First-principles data

At the r2SCAN level, NaLiCu<sub>2</sub>S<sub>2</sub> (Pmc2<sub>1</sub>, no. 26) shows a ρ<sub>calc</sub> of 3.15 g cm⁻³, an energy above the convex hull of competing phases of 59 meV/atom and an E<sub>coh</sub> of 3.53 eV/atom.
At the r2SCAN level, Na6MgO4 (P63mc) shows a ρ<sub>calc</sub> of 2.62 g cm⁻³, an energy above the convex hull of competing phases of 13 meV/atom and an E<sub>coh</sub> of 3.41 eV/atom.